Compound; Symmetry; System; Functional; Result
A15 Nb3Pt; Pm-3n; Fe-for-Pt substitution (Fe_Pt), doped with 25% iron; LDA (VWN); "density of states within about 0.4 eV of the Fermi level 0.952 states/eV per atom; net spin moment of the cell 0.001 μB; largest spin moment on one atom 0.001 μB"
pentavanadium trisilicide; P63/mcm; W-for-vanadium substitution (W_V) (8-fold site), sublattice concentration 1/20; r2SCAN; "density of states within about 0.4 eV of the Fermi level 0.716 states/eV per atom; spin polarisation near the Fermi level 11.46 %; largest spin moment on one atom 0.804 μB"
CuAl3; C2/m; -; RPBE; density of states within about 0.4 eV of the Fermi level 0.336 states/eV per atom
hexagonal titanium diboride; -; neutral B vacancy (V_B), 24-atom host supercell; r2SCAN; density of states within about 0.4 eV of the Fermi level 0.248 states/eV per atom